Compound	Space group	Method	Result
cubic TaSi	Fm$\bar{3}$m, No. 225	DFT-PBEsol	density 10.46 g/cm³; mean distance to the nearest neighbour 2.551 Å; lattice constant a 5.101 Å; mean distance from the Si site to its 6 nearest neighbours 2.551 Å
trigonal Cd$_{5}$HgS$_{3}$Se$_{3}$	P3m1, No. 156	DFT-PBEsol	density 5.726 g/cm³; mean distance to the nearest neighbour 2.568 Å; lattice constant a 4.213 Å; lattice constant c 20.67 Å; mean distance from the Hg site to its 4 nearest neighbours 2.605 Å
ScMn2Sb2	P-3m1	DFT-PBEsol	density 6.235 g/cm³; mean distance to the nearest neighbour 2.662 Å; lattice constant a 4.271 Å; lattice constant c 6.717 Å; mean distance from the Sc site to its 6 nearest neighbours 2.944 Å
NiSnP2O8	C2/m	DFT-PBE	density 4.373 g/cm³; mean distance to the nearest neighbour 1.622 Å; lattice constant a 8.024 Å; lattice constant b 5.312 Å; lattice constant c 6.547 Å; β of the conventional cell 91.50 °